Computed values

We ran PET-OMat-S (machine-learned potential) on Ca₈Zn₃Ag (space group P422, tetragonal) (remark: doubtful: the cell and its end members may not have kept one structure) and found that its E_mix (ref. Ca₂Ag and Ca₂Zn, both I4/mcm) is 4.67 meV/atom.